- hexagonal NbN in P-6m2, #187, solute Be atoms, element-rich limits at μi = μi(pure element) or where a vacancy formation energy reaches zero, other compounds neglected: r²SCAN (remark: this method missed its lab check) activation energy for Nb-vacancy-mediated diffusion at equilibrium under Nb-rich conditions, referenced to the most stable site 6.55 eV, activation energy for N-vacancy-mediated diffusion at equilibrium under Nb-rich conditions, referenced to the most stable site 6.22 eV, activation energy for Nb-vacancy-mediated diffusion at equilibrium under N-rich conditions, referenced to the most stable site 2.41 eV, activation energy for N-vacancy-mediated diffusion at equilibrium under N-rich conditions, referenced to the most stable site 12.71 eV
- H-covered 3C-SiC(001)-2×1, reaction CH4(g) + H* → CH3* + H2(g) (exchange with a surface group; the two bonds swap partners) at a surface Si atom, 1.52 nm² cell: ωB97M-V//r2SCAN+rVV10 (remark: not checked against measurements) Ea (relative to the adsorbed state) 3.54 eV, relative energy of the transition state (zero = separated reactants) 3.41 eV, activation energy of the reverse reaction starting from the adsorbed products 3.15 eV, overall energy barrier including desorption (largest rise from any state to a later one) 3.54 eV
- β-Si3N4, iridium at an interstitial site (Ir_i), charge +2, spin 1/2, about Ci symmetry, nucleus: Si with 4 N at 1.72 to 1.81 Å, 3.45 Å from the atom with the most spin, mean of 2 alike: PBEsol on HSE06 geometries (remark: the isotropic part lacks core polarization) ²⁹Si isotropic hf coupling (Axx + Ayy + Azz)/3 1.38 MHz, axial component b of the ²⁹Si hyperfine tensor (A∥ = a + 2b) -0.26 MHz
- Si2H6* on Si-terminated IrSi(011) (b < a < c) at a preadsorbed Cl coverage of 8.9 nm⁻², surface cell area 1.57 nm²: rev-vdW-DF2 Si–H bond distance in the adsorbate 1.49 Å, d(Si–Si) in the adsorbate 2.35 Å
- H-passivated Si(100)-2×1 surface made up of H–Si–Si–H dimers, band of the symmetric C-H stretch of CH3 bonded to O (2 modes per cell) at the reacting site after the step Si-H* + SiPh(OMe)3 → Si-SiPh(OMe)2* + MeOH, cell area 1.2 nm²: r2SCAN+rVV10 (remark: the product may have lower forms) lower end of the band's harmonic frequency range 2965 cm-1, maximum harmonic wavenumber among the band's modes 2989 cm-1, harmonic vibrational frequency for an electric field normal to the surface 2981 cm-1, harmonic frequency ω as probed by a surface-parallel IR field 2971 cm-1
- a 4-layer stack of GaSe in AbbA CaaC AccA CaaC stacking, sites lettered from the bottom, anions in capitals: DFT-LDA (remark: not checked against measurements; the LDA lacks long-range dispersion) interlayer binding energy Eb per interface 8.82 meV/Å²
- oxygen interstitial near the interface between orthorhombic HfO2(100) and amorphous SiO2, 5.6 Å into the orthorhombic HfO2 from interface 2, bonded to 3 Hf + 1 O at charge 0, bonded to 3 Hf at charge -2: HISS (remark: one site in one model; the same calculation in HSE06 missed its lab check) CTL (0/-2) relative to the o-HfO2 VBM 2.96 eV
- GaH2(C2H5) + SiH4 → GaH3 + SiH3CH2CH3 (gas-phase ligand exchange): ωB97M-V//ωB97X-D3(BJ) (remark: not checked against measurements) heat of reaction ΔH at 298 K -12.1 kJ/mol, ΔrG(100 °C, 1 bar) -11.7 kJ/mol, ΔrG(200 °C, 1 bar) -11.7 kJ/mol, ΔrG(300 °C, 1 bar) -11.9 kJ/mol, ΔrG(400 °C, 1 bar) -12.0 kJ/mol
- SnS-type SiGeS2 monolayer, SiS side up and GeS side down, homogeneous switching at fixed cell, TS geometry: r2SCAN+rVV10 (remark: not checked against measurements) shortest Ge-S bond distance (Ge coordination number 5) 2.33 Å, longest Ge–S bond distance at the 5-coordinate Ge site 3.41 Å, shortest Si-S bond distance (Si coordination number 5) 2.22 Å, longest Si–S bond distance at the 5-coordinate Si site 3.38 Å
- Co atom dissolved interstitially in amorphous SrTiO3, charge state 0, averaged over the lowest-energy site in each cell: r²SCAN (remark: a learned potential made the glass) Co Bader charge 0.54 e, net spin magnetization 1 μ_B
- clean GaAs(110), surface As atom (bonded to 3 Ga, and to Al of the adsorbate; 0.1 Å below the adsorbate-free surface's top heavy atom; one of 2 alike) beside the adsorbed product of the step AlMe3 → AlMe2* + Me*, adsorbate coverage of 0.74 per nm²: r2SCAN ΔSCF on r2SCAN+rVV10 geometries (remark: its lab check passed, but had no case like this; the product may have lower forms) As 3d5/2 binding energy shift relative to the substrate peak -0.08 eV, As 3d5/2 core-level shift excluding final-state screening, relative to the same line of the substrate -0.26 eV, screening component of the substrate-referenced arsenic 3d5/2 binding-energy shift 0.18 eV
- complex of RuH(O)F3 with GeH3F formed when RuOF4 and GeH4 exchange ligands in the gas phase, singlet state: ωB97X-V Hirshfeld group charge Q of the atoms originating from the first reactant -0.31 e